Computed values

hybrid DFT (HSE06) gives a nearest-neighbor N_O–Y_Zr pair in monoclinic O2Zr (charge -1, spin 1/2, on the O site with 4 Zr at a mean 2.21 Å, about C1 symmetry, nucleus: Zr with 6 O at 2.07 to 2.25 Å and 1 N at 2.25 Å, 2.25 Å from the atom with the most spin) (remark: this charge is never the stable one; the isotropic part is numerically unsure by about 3 MHz; the isotropic part lacks core polarization) an isotropic hyperfine parameter a for zirconium-91 of 10.5 MHz. DD-PBE0 on HSE06 geometries predicts that Ga on Hf's site next to Ta on Hf's site in HfZrO4 (Pc) (polar orthorhombic phase, Hf and Zr in alternate (001) planes, charge -1, spin 1/2, about C1 symmetry, nucleus: Zr with 7 O at 2.08 to 2.29 Å, 3.39 Å from the atom with the most spin) (remark: hardly checked against measurements for such a metal; the isotropic part is numerically unsure by about 3 MHz; the isotropic part lacks core polarization) has an isotropic hyperfine parameter a for zirconium-91 of -6.05 MHz.